{"compound": "SrMg2PAs", "space_group": "I4mm", "method": "DFT-LDA", "CBM effective mass [m_0]": 0.25}
{"compound": "CaSn2Te3", "space_group": "P-3m1", "method": "r2SCAN+SOC", "CBM effective mass [m_0]": 0.12}
{"compound": "CsRb2MgBr5", "space_group": "Immm", "method": "mBEEF", "CBM effective mass [m_0]": 0.42}
{"compound": "Ba5Bi2OSe", "space_group": "P4/mmm", "method": "DFT (PBEsol)", "CBM effective mass [m_0]": 0.16}
{"compound": "CaInP", "space_group": "P3m1", "method": "r2SCAN meta-GGA", "CBM effective mass [m_0]": 0.34}
{"compound": "Zn3Se2Te", "space_group": "P3m1", "method": "DFT (PBEsol)", "CBM effective mass [m_0]": 0.08}
{"compound": "Cs2N3Br", "space_group": "P4/mbm", "method": "r2SCAN meta-GGA", "CBM effective mass [m_0]": 0.71}
{"compound": "NaLi2Sb", "space_group": "Amm2", "method": "DFT (PBEsol)", "CBM effective mass [m_0]": 0.16}